DFT results

Compound  Space group  Case  Theory  Remark  Result  measured
AlInO3  R3c  -  PBEsol  -  conduction-band effective mass 0.30 m0  -
CuCd2GaSe4  I-42m  -  r2SCAN  -  formation energy -0.65 eV atom⁻¹  -
Cu3NbSe3S  R3m  +2% equibiaxial strain in (11-20), other strain components zero  RPBE  doubtful  conduction-band effective mass 1.11 m0  -
Sn9Si7  Cmm2  under biaxial strain of +1.6% in the (001) plane  r2SCAN  -  calculated bandgap energy 0.26 eV  -
CdPbS2  P4/mmm  at 6 GPa  PBEsol+D3(BJ)  -  calculated bandgap energy 0.00 eV  -
Hf7CN6  R-3m  +1% biaxial strain in the (0001) plane  PET-OMat-S (machine-learned potential)  -  atomic volume 11.9 Å³/atom  -
InBN2  R32  at 12 GPa  LDA  -  atomic volume 10.7 Å³/atom  -
TiBiFe2O6  R3  under biaxial strain of +3% in the (0001) plane  r2SCAN  doubtful: the average over energy may be far from the value at the Fermi level itself, and can even change the other way  electronic DOS in a window of about ±0.2 eV centered on the Fermi energy 0.679 states/eV per atom; spin polarisation near the Fermi level -20.66 %  -
Al5P3As2  R3m  -  PBE  without LO-TO splitting  maximum zone-center phonon frequency (no LO-TO splitting) 446 cm⁻¹  -
WMoSe3Te  P3m1  [1-100] axis strained uniaxially by -2.25%  LDA  -  atomic volume 20.1 Å³/atom  -
PbZrO3  P4mm  +1.5% biaxial strain in the (100) plane, other dimensions held  CHGNet 0.3.0 (machine-learned potential)  -  total energy per atom referenced to zero strain 4.896 meV per atom; average in-plane normal stress (+ tensile, − compressive) 3.225 GPa  -
GaB3As2Sb2  P3m1  [0001] axis strained uniaxially by +1.6%  PBEsol  -  electronic DOS in a window of about ±0.2 eV centered on the Fermi energy 0.060 states/eV per atom; total energy per atom referenced to zero strain 3.418 meV per atom; σ (uniaxial, tension positive) 3.781 GPa  -
MoSi4C5  P3m1  [11-20] axis strained uniaxially by +2.4%  PBEsol  -  atomic volume 11.0 Å³/atom  -
Li2TaNbO6  R-3  +4.5% equibiaxial strain in (0001), other strain components zero  PBE  doubtful  conduction-band effective mass 0.57 m0  -
rutile TiO2  P42/mnm  -  r2SCAN  -  directionally averaged hole effective mass (harmonic mean) 2.557 m0  TiO2 (anatase, I41/amd): hole mass 0.8 m_e (298 K)
Nd2O2S  P-3m1  lattice parameters set to Nd2O2Se values  PBEsol  -  maximum site-projected spin moment 2.836 Bohr magnetons  -